Simulation summary

Formula & Space group & Case & Functional & E$_{surf}$ [J/m2] \\
\hline
TiTaCN & R3m & (11-20) surface, 4.6 Å film & DFT (PBEsol) & 3.40 \\
CoCu$_3$Sn$_4$ intermetallic & P$\bar{3}$m1 & (10$\bar{1}$0)-oriented surface, 10.4 Å slab & SevenNet-l3i5 (machine-learned potential) & 0.74 \\